{"formula": "rutile GeO2", "sg": "P42/mnm, no. 136", "case": "substitutional Sb on the Ge site, chemical potentials referenced to the elemental phases", "xc": "r²SCAN with HSE06 band edges", "remark": "not checked against measurements", "formation energy with Fermi level in mid gap [eV]": 0.88, "most stable charge with Fermi level in mid gap [e]": 1}
{"formula": "monoclinic ZrO2", "case": "substitutional La on the Zr site, chemical potentials referenced to the elemental phases", "xc": "rev-vdW-DF2 with HSE06 band edges", "remark": "not checked against measurements", "formation energy with Fermi level in mid gap [eV]": 2.00, "most stable charge with Fermi level in mid gap [e]": -1}